- P42/nmc tetragonal Hf0.5Zr0.5O2, Ga on 12.5% of cation sites, compensating O vacancies on 3.12% of O sites, on a (111) polar-phase template at 0% epitaxial strain, in its own energetically favored orientation, one Hf14Zr14Ga4O62 quasirandom configuration: r2SCAN+rVV10 (remark: not checked against measurements; the tetragonal cell is distorted, and is tetragonal only on average) short lattice constant of the pseudocubic cell 5.040 angstrom, intermediate edge length of the pseudocubic cell 5.070 angstrom, length of the longest pseudocubic cell edge 5.182 angstrom